Simulation summary

| formula | symmetry | functional | bulk modulus B_0 [GPa] |
|---|---|---|---|
| NbVB2 | #38 | MACE-MPA-0 (machine-learned potential) | 300 |